Ti3Cu [P4/mmm, #123] by DFT-r2SCAN -> lowest optical phonon at the zone centre (negative if imaginary) 145.1 cm⁻¹
In4Al2P3Sb3 [P3m1, #156], +0.8% uniaxial deformation along [11-20] by DFT-PBEsol -> lowest optical phonon at the zone centre (negative if imaginary) 25.99 cm⁻¹